compound & symmetry & theory & result \\
\hline
W₂Mo₂Mn₃ & P6/mmm & DFT-r2SCAN & magnetic moment 0.00 μB/atom \\
BaSrBi₂OSe₄ & P2₁/m & DFT-r2SCAN & volume per atom 28.4 Å³/atom \\